{"compound": "SnPb₃Se₄", "space_group": "Pmn2₁", "system": "germanium substitutional on lead (site 1 of 2), 1 of 12 replaced", "method": "BEEF-vdW", "remark": "doubtful: it includes the strain energy of another functional's geometry", "substitution energy [eV]": 0.8}
{"compound": "rhombohedral CuLaO₃", "system": "hafnium substitutional on lanthanum, 1 of 8 replaced", "method": "optPBE-vdW", "remark": "doubtful: it includes the strain energy of another functional's geometry", "substitution energy [eV]": -0.2}